Simulation summary

Calculations on the PdCoP(100) surface [P4/nmm, #129] (8.9 Å film) with TM yield a work function of 4.9 eV.
With HSE06, we obtain for a sheet of CoSe [R-3m] (1 layer) a work function of 4.6 eV.
Calculations on the Ir2Mo(100) surface [Pnma, #62] (4.8 Å film) with r2SCAN+SOC yield a work function of 4.9 eV.
With HSE12s, we obtain for a film, in (001) orientation, of Ni2Pt (about 11 Å thick, with Cu for the outermost Ni) (remark: doubtful: the cells may be in different spin or electronic states, so their differences needn't come from the stated change) a work function of 5.1 eV.
Calculations on the (010) surface of AuTe2Cl [Cm] (6.0 Å film) with HSE06 (remark: doubtful) yield a work function of 5.6 eV.
With PBEsol, we obtain for a film, in (0001) orientation, of Au3Sb2 (about 8 Å thick, with Ni for the outermost Au) a work function of 4.4 eV.
With LDA, we obtain for a freestanding sheet of BiPd5Se2 [I4/mmm, #139] (3 layers) a work function of 4.8 eV.
With PBEsol, we obtain for the Sn2In2Ag5(010) surface [P-1, #2] (15.2 Å film) a work function of 4.2 eV.
With PBEsol, we obtain for the Au2Pd5V(100) surface [I4/mmm, #139] (3.9 Å film) a work function of 5.0 eV.
With r2SCAN, we obtain for the CoBaSi2(100) surface [Pmmn, #59] (9.7 Å film) a work function of 2.9 eV.
With PBEsol, we obtain for the TiZr2HfN2(010) surface [Amm2, #38] (11.4 Å film) a work function of 3.4 eV.
With HISS, we obtain for the AlNi2Nb(110) surface [P4/mmm, #123] (5.9 Å film) a work function of 4.4 eV.
Calculations on the RuW8(110) surface [I4/mmm, #139] (13.3 Å film) with r2SCAN+SOC yield a work function of 5.1 eV.
With r2SCAN, we obtain for a (110) film of La4Sc (about 8 Å thick ({100} on the underlying cubic axes)) a work function of 2.9 eV.
With r2SCAN, we obtain for the Cu8Ge(110) surface [I4/mmm, #139] (10.7 Å film) a work function of 4.6 eV.
With r2SCAN, we obtain for the Bi3Sr4Ba2O2(100) surface [I4/mmm, #139] (7.6 Å film) a work function of 3.0 eV.
Calculations on the Ni3Mg2P(10-10) surface [P6_3/mmc, #194] (12.7 Å film) with r2SCAN yield a work function of 4.1 eV.
Calculations on the (101) surface of ZrTa2Al4 [I4/mmm] (4.2 Å film) with r2SCAN+SOC yield a work function of 4.5 eV.
With r2SCAN, we obtain for a film, in (110) orientation, of Pd8Te (about 12 Å thick, with Ni for the outermost Pd) (remark: doubtful) a work function of 4.6 eV.
With PBEsol, we obtain for the (11-20) surface of VMoC [P3m1] (4.4 Å film) a work function of 3.9 eV.
With r2SCAN+rVV10+SOC, we obtain for the Ge5Te6(110) surface [C2/m, #12] (17.5 Å film) (remark: doubtful: the cells may differ in a second way, such as a distortion that only some of them made, so their differences needn't come from the stated change) a work function of 4.9 eV.
Calculations on the RhZnYGe2(100) surface [I-4m2, #119] (8.0 Å film) with LDA yield a work function of 4.0 eV.
Calculations on the AlFeRuTa(110) surface [F-43m, #216] (8.5 Å film) with r2SCAN+rVV10 yield a work function of 4.8 eV.
Calculations on the (010) surface of AuGaTe3 [P-1] (12.8 Å film) with LDA (remark: doubtful) yield a work function of 4.8 eV.
Calculations on the ordered Ta0.5Nb0.5Mo(110) surface [P4/mmm, #123] (4.5 Å film) with PBEsol yield a work function of 4.5 eV.
With PBEsol, we obtain for the Fe2GeO5(001) surface [Cmcm, #63] (14.2 Å film) a work function of 5.9 eV.
With HSE12s, we obtain for the VSiSb(100) surface [P4/nmm, #129] (5.3 Å film) a work function of 4.1 eV.
Calculations on a film, in (110) orientation, of Ga2PdRu (about 9 Å thick) with HISS (remark: doubtful) yield a work function of 4.9 eV.
With r2SCAN, we obtain for the AlAu4Mg2Sr(10-10) surface [R-3m, #166] (3.9 Å film) a work function of 3.1 eV.
Calculations on the Zn2Rh2Mg(100) surface [P4/mbm, #127] (13.8 Å film) with PBEsol yield a work function of 4.4 eV.
With HSE06, we obtain for the Hg3Eu(0001) surface [P6_3/mmc, #194] (7.6 Å film) (remark: not the ground state) a work function of 3.5 eV.
With HSE06, we obtain for the Nb3Zr2Hf2N7(100) surface [C2/m, #12] (9.9 Å film) a work function of 3.0 eV.